DFT results

Calculations on the removal of one surface atom as RuH2(g) on H-covered RuAl(110) at a coverage of 23.9 H atoms/nm², starting from the clean surface (1.00 nm² cell) with RPBE//r2SCAN+rVV10 (remark: not checked against measurements; an upper bound; r2SCAN+rVV10's magnetism here may be an artefact) yield a removal energy of the most easily removed site found, with surface species providing any ligands of 5.16 eV. With transition-state theory on rev-vdW-DF2//r2SCAN+rVV10, we obtain for dichlorobis(cyclopentadienyl)hafnium adsorbed on hydroxylated monoclinic ZrO2(-111), with 4.5 bridging OH per nm² (1.33 nm² cell, gas at 10 Pa) (remark: not checked against measurements; includes a rearrangement of the surface) a log10 θ_mol,eq (fractional, non-reactive) at 250 °C of -2.2. Calculations on gaseous Zn(allyl)Cl (name: (allyl)chlorozinc) with ωB97X-D3(BJ) yield a shortest central atom–ligand distance d(Zn–C) of 1.941 Å, a maximum Zn–C distance (central atom to ligand) of 3.739 Å, a zinc–chlorine distance of 2.106 Å and a Cl-Zn-allyl angle of 153 degrees. Calculations on the gas-phase dissociation SnH3Me → SnH2Me + H with PBE0-D3(BJ)//ωB97X-D3(BJ) (remark: not checked against measurements) yield a bond strength (BDE, 0 K) of 3.11 eV. Calculations on the reaction [C2H3O2]* + Ru(EtCp)(dmpd) → dmpd* + [C2H3O2]Ru(EtCp) (Ru(EtCp)(dmpd) = (2,4-dimethylpentadienyl)(ethylcyclopentadienyl)ruthenium) at a full inhibitor layer of acetic acid (bound by AcOH + OH* → C2H3O2* + H2O; 0.7 per nm²) on methylated a-SiO2 representing SiOCH, with surface densities of 2.8 nm⁻² for Si-CH3 and 1.4 nm⁻² for OH (1.45 nm² cell) with rev-vdW-DF2//r2SCAN+rVV10 (remark: not checked against measurements; a higher saddle may lie on the way; from a constrained structure, not a true saddle; one patch of a glass that a learned potential made; the slab may have a lower form) yield a transition-state energy referenced to the reactants at infinite separation of 3.44 eV and a ΔE‡ (from the adsorbed state) of 4.06 eV. With r2SCAN, we obtain for a Zn atom (bonded to 4 O; 2.52 Å from the defect) at interstitial H (charge -1; as a hydroxyl; nearest metals Zn at 2.5 Å, Zn at 2.5 Å, Zn at 2.6 Å, In at 2.6 Å and In at 2.6 Å) in In-Zn-O in the amorphous phase (In:Zn at. ratio 1:1) (remark: such values missed their lab check; a learned potential made the glass; metals trap two of the electrons, and in HSE06 such forms are almost never as stable as charge +1) a C_Q(⁶⁷Zn) of 16.6 MHz and an asymmetry parameter η of the electric field gradient tensor of 0.44. Calculations on HfCl4 adsorbed on Al2O3 (amorphous, bare surface) (1.11 nm² cell) with transition-state theory on optB88-vdW//r2SCAN+rVV10 (remark: not checked against measurements; one patch of a glass that a learned potential made) yield a kB T² d ln k_des/dT for molecular desorption at 250 °C of 2.77 eV, a log10 k_des (k_des in s⁻¹) for desorption of the intact molecule at 150 °C of -15.4, a log10 k_des (k_des in s⁻¹) for desorption of the intact molecule at 250 °C of -9.0, a log10 k_des (k_des in s⁻¹) for desorption of the intact molecule at 350 °C of -4.8 and a log10 k_des (k_des in s⁻¹) for desorption of the intact molecule at 450 °C of -1.7. Calculations on MoNI2(ad) → MoI2(ad) + N(ad) on β-Mo2N(001) (Mo/N-terminated) with r2SCAN+rVV10//rev-vdW-DF2 (remark: the same calculation in rev-vdW-DF2 missed its lab check; only an estimate, as no saddle converged) yield an Ea from the adsorbed reactant of 1.19 eV. With r2SCAN, we obtain for a Ga atom (with a share of the trapped electrons; neighbours O at 1.84, 1.85, 1.86 and 1.89 Å; nearest metal Ga at 2.96 Å; 2.4 Å from the defect) at an O vacancy (charge 0; the missing O was bonded to 1 In, 1 Ga and 1 Zn; nearest metals Zn at 1.7 Å, In at 1.8 Å, Ga at 2.4 Å, Zn at 2.9 Å and In at 3.2 Å) in amorphous phase of In-Ga-Zn-O with 2:1:2 cation stoichiometry (remark: not checked against measurements; a learned potential made the glass; with the core hole its sign may differ) an initial-state Ga 1s core-level shift (CLS) from the mean Ga binding energy in the defect-free film of 0.30 eV and a Ga 1s binding energy shift in the initial-state approximation, relative to the same atom without the defect of 0.55 eV. Calculations on the gas-phase DI channel e⁻ + InI2 → 2e⁻ + InI⁺ + I with r2SCAN-D4//ωB97X-D3(BJ) (remark: not checked against measurements) yield a thermochemical onset at 0 K of 9.90 eV. Calculations on a Ga atom (bonded to 4 O; 2.60 Å from the defect) at an O vacancy holding one H (charge +1; as H on metal; the missing O was bonded to 1 In, 1 Ga and 1 Zn; nearest metals Zn at 1.9 Å, Ga at 2.0 Å, In at 2.2 Å, Ga at 2.6 Å and Ga at 2.9 Å) in glassy InGaZnO4 with LAK on r2SCAN geometries (remark: such values missed their lab check; a learned potential made the glass; the sign means little, as η is near 1) yield a ⁷¹Ga quadrupolar coupling constant C_Q of -14.9 MHz. Calculations on the H adatom on Cp-covered Ru(0001) (1.3 Cp nm⁻²) (1.59 nm² cell) with RPBE//rev-vdW-DF2 (remark: the same calculation in rev-vdW-DF2 missed its lab check on clean surfaces; the clean surface's cell may differ in width) yield a change in adsorbate binding energy from the clean surface (positive = weakened, negative = strengthened) of 0.01 eV. Calculations on the reaction H2(g) + CH3* → H* + CH4(g) (exchange with a surface group; the molecule's H atom bonds to the surface group's C atom, and the rest of the molecule stays on the surface) at a surface Ga atom on otherwise uncovered (11-20) surface of GaN (a neighbouring N bears H, 1.14 nm² cell) with r2SCAN+rVV10 (remark: not checked against measurements; a state may be no true minimum) yield an adsorption energy prior to reaction, negative for binding of -0.14 eV. Calculations on an F atom (in HF, which has no bond to the surface; bonded to H; donating an H bond to F) of reacted XeF2 (split into Xe (with no bond to the surface), F (on Si) and HF (with H from the slab, with no bond to the surface)) on H-terminated Si(111) (one H per top-layer Si atom) (coverage 0.87 per nm²) with HSE06 ΔSCF on r2SCAN+rVV10 geometries (remark: its lab check passed, but had no case like this; other products may be lower) yield a F 1s binding energy (referenced to the vacuum level of the adsorbate-free surface, calibrated to one measured line) of 691.19 eV. Calculations on gaseous POI⁻ (doublet, anion of: iodooxophosphorus) with ωB97X-D3(BJ) yield an ω_harm (mode 1 of 3, numbered by increasing wavenumber) of 155 cm^-1, an ω_harm (mode 2 of 3, numbered by increasing wavenumber) of 284 cm^-1 and an ω_harm (mode 3 of 3, numbered by increasing wavenumber) of 1174 cm^-1. Calculations on fluorine replacing oxygen in polar orthorhombic HfO2 in Pca2_1, no. 29 (charge 0, spin 1/2, on the O site with 3 Hf at a mean 2.10 Å, about C1 symmetry, nucleus: F with 3 Hf at 2.19 to 2.28 Å and 1 O at 2.49 Å, part of the defect, 2.19 Å from the atom with the most spin) with HSE06 (remark: this charge is never the stable one; the electron may be partly the host's own) yield an atomic spin population (Voronoi partitioning) of 0.008 electrons. Calculations on Al(NMe2)3 adsorbed on Si0.5Ge0.5(100)-(2×1), with one H on each dimer atom (coverage 0.82 per nm², intact) with ωB97M-V//r2SCAN+rVV10 (remark: not checked against measurements; one random arrangement of the alloy; counts from the monomer, though the vapour can be largely dimers; at best metastable, as a reacted form is lower in r2SCAN+rVV10) yield an adsorption energy (negative if bound) of -0.73 eV. Calculations on gaseous PbOF (name: fluorooxolead) with binary-encounter-Bethe (BEB) theory on Hartree-Fock orbitals with an ωB97M-V threshold (remark: not checked against measurements; too low, as an outer core shell is left out) yield a Maxwellian-averaged ionization rate coefficient at an electron temperature of 2 eV of 7.4e-17 m³/s, a Maxwellian-averaged ionization rate coefficient at an electron temperature of 3 eV of 7.3e-16 m³/s, a Maxwellian-averaged ionization rate coefficient at an electron temperature of 5 eV of 5.6e-15 m³/s and a Maxwellian-averaged ionization rate coefficient at an electron temperature of 10 eV of 3.3e-14 m³/s. With transition-state theory on HSE06-D3(BJ)//r2SCAN+rVV10, we obtain for the reaction pyrrole → NC4H4* + H* (by N-H scission, opening one of the surface's Si-N bonds) on a-Si3N4 with 4.3 NH2/nm² and 4.3 NH/nm² (1.16 nm² cell, gas at 10 Pa) (remark: r2SCAN+rVV10 missed its lab check on sticking probabilities; a lower path may exist; its edge-sharing tetrahedra may be unusually reactive; one patch of a glass that a learned potential made; the slab has a lower form) an Arrhenius activation energy of the reaction from the adsorbed state at 250 °C of 1.47 eV, a log10(k/s⁻¹) from the adsorbed state at 250 °C of -1.6, a decadic logarithm of the reverse reaction rate constant, k in s⁻¹, at 250 °C of 0.8 and a log10(forward TOF / s⁻¹) at 250 °C, without the back reaction of -6.1. With ωB97M-V/SMD//B3LYP-D4, we obtain for the aqueous cleavage of the Si-O bond of Si(OH)3-OAl(OH)3⁻ (a cluster model of a silicate of Al) by OH⁻ (3 further explicit waters, etchant at 1 mol/L, associative path) (remark: this method missed its lab check; continuum solvation is poor at so high a charge; includes the metal's uptake of water; the metal may hold too few waters; forms with a further bridge, which can be much lower, were left out) a ΔE_elec of the product complex vs. separated reactants of -69.0 kJ/mol. With PBEsol, we obtain for diffusion of the Ni self-interstitial along the (011) twin boundary in MnP-type NiSi (remark: not checked against measurements) a point-defect segregation energy from bulk NiSi (negative if exothermic) of -0.16 eV. With r2SCAN+rVV10, we obtain for wurtzite GaN with Sc on 16.7% of the cation sites ((0001) film at +3% biaxial strain, one quasi-random Ga40Sc8N48 cell) (remark: not checked against measurements) a kt^2 of 11.4 %. Calculations on tungsten replacing gallium in beta-Ga2O3 in C2/m, no. 12 (in its lowest form at each charge) with r2SCAN (remark: the supercell may bias an open shell's anisotropy; not checked against measurements) yield a formation energy shift per percent of tensile biaxial (001) strain, q = +1, at EF = EV of -94 meV/% and a strain derivative of the defect formation energy under uniaxial tension along [100], charge state +1, Fermi level at the VBM of -3 meV/%. Calculations on interstitial H at the Σ5 (310)[001] symmetric tilt grain boundary in bcc Mo (one H atom per 0.31 nm² of boundary, pulled along its normal at 0 K with the lateral lattice held, 52-site bicrystal 5.2 Å across at its narrowest with boundaries 13 Å apart) with PBEsol (remark: not checked against measurements; usually a few % past an instability) yield an ideal tensile strength (maximum normal stress) of 27.6 GPa.